r²SCAN+rVV10 predicts that GeSCl (space group Cm) has a minimum germanium–chlorine bond distance d_min of 2.14 Å and a minimum germanium–sulfur bond distance d_min of 2.22 Å.
r²SCAN+rVV10 gives Cs3RbNa2As2 (cesium rubidium sodium arsenide) (space group P3m1) a minimum sodium–arsenic bond distance d_min of 3.13 Å, a minimum rubidium–sodium bond distance d_min of 3.61 Å, a minimum cesium–sodium bond distance d_min of 3.67 Å and a minimum cesium–arsenic bond distance d_min of 3.68 Å.
r2SCAN gives ScIrZn2 intermetallic (space group Pmmn) a minimum iridium–zinc bond distance d_min of 2.67 Å and a minimum scandium–zinc bond distance d_min of 2.73 Å.
r2SCAN predicts that Co2IrPt3 (space group Cmmm) has a minimum cobalt–platinum bond distance d_min of 2.64 Å, a first-neighbor distance r(Ir–Ir) of 2.69 Å and a minimum cobalt–iridium bond distance d_min of 2.70 Å.
r2SCAN predicts that YRu4Ge6 (yttrium ruthenium germanide) (space group I-42m) has a minimum ruthenium–germanium bond distance d_min of 2.38 Å and a minimum yttrium–ruthenium bond distance d_min of 3.08 Å.
r²SCAN+rVV10 predicts that C26H20MnN10O4S2 (space group P-1) has a minimum manganese–nitrogen bond distance d_min of 2.11 Å.
r2SCAN gives Ra2CrN3 (space group P-1) a minimum chromium–nitrogen bond distance d_min of 1.71 Å and a minimum radium–nitrogen bond distance d_min of 2.85 Å.
r2SCAN gives ZnNa2GeS4 (space group I-4) a minimum germanium–sulfur bond distance d_min of 2.22 Å, a minimum zinc–sulfur bond distance d_min of 2.33 Å and a minimum sodium–sulfur bond distance d_min of 2.73 Å.
r²SCAN+rVV10 gives LiOH·H2O (space group C2/m) a minimum oxygen–hydrogen bond distance d_min of 0.97 Å and a minimum lithium–oxygen bond distance d_min of 1.95 Å.
r2SCAN predicts that LaAcCu2Ge2 (lanthanum actinium copper germanide) (space group P-3m1) has a minimum copper–germanium bond distance d_min of 2.51 Å, a minimum lanthanum–copper bond distance d_min of 3.22 Å and a minimum actinium–germanium bond distance d_min of 3.33 Å.
r2SCAN predicts that TaNi14Sn (space group P4/mmm) has a first-neighbor distance r(Ni–Ni) of 2.44 Å, a minimum nickel–tin bond distance d_min of 2.54 Å and a minimum tantalum–nickel bond distance d_min of 2.54 Å.
r2SCAN gives Y3Ru4Si12 (yttrium ruthenium silicide) (space group Cmce) a minimum ruthenium–silicon bond distance d_min of 2.32 Å and a minimum yttrium–silicon bond distance d_min of 2.96 Å.
r2SCAN gives Sc2Ni2Sn (space group Cmmm) a first-neighbor distance r(Ni–Ni) of 2.43 Å, a minimum nickel–tin bond distance d_min of 2.62 Å and a minimum scandium–nickel bond distance d_min of 2.67 Å.
r²SCAN+rVV10 predicts that KPaSe4 (potassium protactinium selenide) (space group Cmme) has a first-neighbor distance r(Se–Se) of 2.40 Å, a minimum protactinium–selenium bond distance d_min of 2.78 Å and a minimum potassium–selenium bond distance d_min of 3.30 Å.
r²SCAN+U predicts that NiIr2O6 (nickel iridium oxide) (space group P321) has a minimum iridium–oxygen bond distance d_min of 1.95 Å and a minimum nickel–oxygen bond distance d_min of 1.95 Å.
r2SCAN predicts that RhCuZnIn intermetallic (space group F-43m) has a minimum copper–zinc bond distance d_min of 2.68 Å, a minimum rhodium–indium bond distance d_min of 2.68 Å and a minimum rhodium–zinc bond distance d_min of 2.68 Å.
r²SCAN+rVV10 predicts that Rb6BrCl2F3 (space group C2/m) has a minimum rubidium–fluorine bond distance d_min of 2.83 Å, a minimum rubidium–chlorine bond distance d_min of 3.22 Å and a minimum rubidium–bromine bond distance d_min of 3.28 Å.
r2SCAN predicts that MgHfRhIn intermetallic (space group P4mm) has a minimum hafnium–rhodium bond distance d_min of 2.73 Å, a minimum magnesium–rhodium bond distance d_min of 2.76 Å and a minimum magnesium–indium bond distance d_min of 3.10 Å.
r2SCAN predicts that Y2ZnGa3 intermetallic (space group P3m1) has a minimum zinc–gallium bond distance d_min of 2.50 Å, a first-neighbor distance r(Ga–Ga) of 2.52 Å and a minimum yttrium–gallium bond distance d_min of 3.05 Å.
r2SCAN gives BaMg2Hf2O7 (barium magnesium hafnium oxide) (space group I4/mmm) a minimum hafnium–oxygen bond distance d_min of 2.06 Å, a minimum magnesium–oxygen bond distance d_min of 2.09 Å and a minimum barium–oxygen bond distance d_min of 2.94 Å.
r2SCAN predicts that SrThC3N6 (space group R3) has a minimum carbon–nitrogen bond distance d_min of 1.22 Å, a minimum thorium–nitrogen bond distance d_min of 2.39 Å and a minimum strontium–nitrogen bond distance d_min of 2.61 Å.
r2SCAN gives Sc2Ni3Si (scandium nickel silicide) (space group R-3m) a minimum nickel–silicon bond distance d_min of 2.40 Å and a minimum scandium–nickel bond distance d_min of 2.80 Å.
r2SCAN predicts that Zr2Zn3Ga3 intermetallic (space group Pmmm) has a minimum zinc–gallium bond distance d_min of 2.80 Å and a minimum zirconium–gallium bond distance d_min of 2.83 Å.
r²SCAN+rVV10 predicts that Na2CaNpTe4 (sodium calcium neptunium telluride) (space group P2/m) has a minimum neptunium–tellurium bond distance d_min of 3.02 Å, a minimum calcium–tellurium bond distance d_min of 3.15 Å and a minimum sodium–tellurium bond distance d_min of 3.17 Å.